At the DFT (PBEsol) level, VMo₂HfC₄ in I4/mmm shows a bulk modulus B_0 of 318 GPa.
At the MACE-MPA-0 (machine-learned potential) level, La2InCuSi2 in P-6m2 shows a bulk modulus B_0 of 67 GPa.
According to SevenNet-0 (machine-learned potential), ZnRbK₃As₂ in R3m has a bulk modulus B_0 of 14 GPa.
According to PET-OMat-S (machine-learned potential), Ge3C in R-3m has a bulk modulus B_0 of 69 GPa.